Simulation summary

Hf2Zr3C5 [R-3m], -1% uniaxial strain along [1-100] by DFT (PBEsol) -> mean transverse strain ε_trans 0.215 %
trigonal FeCo2Si6 (iron cobalt silicide) [P-3m1, no. 164], -1% uniaxial strain along [0001] by DFT (PBEsol) -> mean transverse strain ε_trans 0.338 %
Heusler AuCuZn2 [Fm-3m], +2% uniaxial strain along [111] by DFT (PBE) (remark: doubtful) -> mean transverse strain ε_trans -0.700 %
hexagonal Sr3CrN3 (strontium chromium nitride) [P6_3/m, no. 176], +3% uniaxial strain along [0001] by DFT (PBE) -> mean transverse strain ε_trans -1.084 %